LDA predicts that hexagonal TaZr₃C₂N₂ in P6̄m2 has a near-Fermi-level density of states (DOS, window half-width ≈ 0.2 eV) of 0.367 states/eV per atom.

PET-MAD-S 1.6 (machine-learned potential) predicts that hexagonal titanium niobium aluminum nitride (TiNbAlN) in P6̄m2 has a volume of 13.6 Å³/atom.

r2SCAN+SOC predicts that orthorhombic titanium niobium boride (TiNb₃B₄) in Pmm2 has a volume of 11.2 Å³/atom.

r2SCAN+D3(BJ)-ATM+SOC predicts that tetragonal ZrTa₃Si₄Te₄ in I4mm (+1.2% (001) biaxial strain) has a near-Fermi-level density of states (DOS, window half-width ≈ 0.4 eV) of 0.354 states/eV per atom, a strain energy of 4.313 meV per atom and an average of the two in-plane principal stresses (tension taken as positive) of 2.544 GPa.

PBEsol predicts that orthorhombic intermetallic MgCa₂Pt₂ in Immm has a near-Fermi-level density of states (DOS, window half-width ≈ 0.2 eV) of 0.409 states/eV per atom, a direction-averaged Drude plasma frequency of 4.905 eV and a ρ_0λ averaged over transport directions of 14.49 10⁻¹⁶ Ω m².

PET-MAD-S 1.6+D3(BJ) (machine-learned potential) gives monoclinic Ca₃MgPSbI₂ in Pm a Hill shear modulus of 20.23 GPa, a Hill-averaged Young's modulus of 49.78 GPa, a Hill-averaged Poisson ratio of 0.230, a v_L (polycrystal) of 3.933 km s⁻¹, a transverse sound velocity v_t of the polycrystalline aggregate of 2.328 km s⁻¹ and a Debye temperature Θ_D from the average sound velocity of 245.3 K.

r2SCAN gives ZrGeO4 in Cmmm (-1.5% biaxial strain in the (010) plane) a length of lattice vector a of 6.431 Å, a unit-cell parameter b of 6.703 Å, a c-axis length of 3.020 Å, a crystallographic density D_x of 5.812 g/cm³, an average nearest-neighbour interatomic distance of 1.912 Å and a min. O–1NN distance of 1.847 Å.

PET-OMat-S (machine-learned potential) predicts that tetragonal intermetallic NiCu₂Al in P4/mmm has a bulk modulus B of 151 GPa.